With r²SCAN, we obtain for ScNb2Pd in F-43m a volume of 17.6 Å³ per atom.
With r2SCAN+rVV10, we obtain for ZnRh2SnO6 in C2/m a volume of 11.9 Å³ per atom.
With r2SCAN+rVV10, we obtain for monoclinic Au3YO6 in C2/c a volume of 13.3 Å³ per atom.
With r2SCAN+rVV10, we obtain for Cu2SiSeO6 in Immm a volume of 10.7 Å³ per atom.
With r2SCAN+rVV10, we obtain for monoclinic MoNbAlO7 in P21/c a volume of 10.8 Å³ per atom.
With r²SCAN, we obtain for tetragonal AlVTi2 in P42/mmc a volume of 16.0 Å³ per atom.
Calculations on monoclinic SnNiTe3 in Cm with r2SCAN+rVV10 yield a volume of 26.9 Å³ per atom.
Calculations on WTeO6 in Imma with r²SCAN yield a volume of 16.3 Å³ per atom.
With r²SCAN, we obtain for orthorhombic Al3HfSi in Cmcm (spin polarization neglected) a volume of 16.4 Å³ per atom.
With r²SCAN, we obtain for CaBi2TeSe3 in P2/m a volume of 30.9 Å³ per atom.
With r2SCAN+rVV10, we obtain for orthorhombic SnZnSiO5 in Pnnm a volume of 12.8 Å³ per atom.
Calculations on rhombohedral Bi6ZnNa in R-3m with r²SCAN yield a volume of 33.7 Å³ per atom.